Simulation summary

r2SCAN+rVV10 gives the reaction Mg (adatom) + Ga (top layer) → Mg (top layer) + Ga (adatom) (incorporation of an adatom) on clean (11-20) face of GaN (1.14 nm² cell) (remark: not checked against measurements) an incorporation energy ΔE (exothermic negative) of -0.78 eV.
HSE06-D3(BJ)//r2SCAN+rVV10 gives the reaction In (adatom) + Al (top layer) → In (top layer) + Al (adatom) (incorporation of an adatom) on clean (10-10) face of AlN (1.23 nm² cell) (remark: not checked against measurements; includes a rearrangement of the surface) an incorporation energy ΔE (exothermic negative) of 2.27 eV.
r2SCAN+rVV10 predicts that the reaction Be (adatom) + Ga (top layer) → Be (top layer) + Ga (adatom) (incorporation of an adatom) on clean (10-10) face of GaN (1.32 nm² cell) (remark: not checked against measurements) has an incorporation energy ΔE (exothermic negative) of -1.86 eV.
HSE06-D3(BJ)//r2SCAN+rVV10 gives the reaction Te (adatom) + Si (top layer) → Te (top layer) + Si (adatom) (incorporation of an adatom) on 2×1-reconstructed clean Si(001) surface at −1.5% biaxial in-plane strain (2.29 nm² cell) (remark: not checked against measurements) an incorporation energy ΔE (exothermic negative) of 0.30 eV.
HSE06-D3(BJ)//r2SCAN+rVV10 predicts that the reaction P (adatom) + Si (top layer) → P (top layer) + Si (adatom) (incorporation of an adatom) on 2×1-reconstructed clean Si(001) surface at +1.5% biaxial in-plane strain (2.44 nm² cell) (remark: not checked against measurements) has an incorporation energy ΔE (exothermic negative) of -0.32 eV.
HSE06-D3(BJ)//r2SCAN+rVV10 gives the reaction N (adatom) + Si (top layer) → N (top layer) + Si (adatom) (incorporation of an adatom) on 2×1-reconstructed clean Si(001) surface at −1.5% biaxial in-plane strain (2.29 nm² cell) (remark: not checked against measurements) an incorporation energy ΔE (exothermic negative) of -0.57 eV.
r2SCAN+rVV10 gives the reaction Ga (adatom) + In (top layer) → Ga (top layer) + In (adatom) (incorporation of an adatom) on clean (10-10) face of InN (1.61 nm² cell) (remark: not checked against measurements) an incorporation energy ΔE (exothermic negative) of -1.19 eV.
RPBE//r2SCAN+rVV10 gives the reaction Ga (adatom) + Si (top layer) → Ga (top layer) + Si (adatom) (incorporation of an adatom) on 2×1-reconstructed clean Si(001) surface at +3.0% biaxial in-plane strain (2.51 nm² cell) (remark: not checked against measurements; a bare dimer is flat rather than buckled in some state; includes a rearrangement of the surface; its electronic state is in doubt; on this stretched face a flat dimer may be lower) an incorporation energy ΔE (exothermic negative) of 0.32 eV.